DFT results

When D022 vanadium trialuminide is calculated with r²SCAN, the m_spin(V) is 0.00 Bohr magnetons. When Magnéli phase tetravanadium heptoxide is calculated with HSEsol, the m_spin(V) is 1.45 Bohr magnetons.